DFT results

[GGA-PBEsol] tungsten impurity at the CSL Σ3 (112)[1-10] symmetric tilt boundary in face-centred cubic rhodium, one segregated atom for every 0.71 nm² of boundary (remark: the same calculation in r2SCAN missed its lab check): segregation energy from a substitutional site in bulk Rh (negative if bound) (most stable site) = 0.06 eV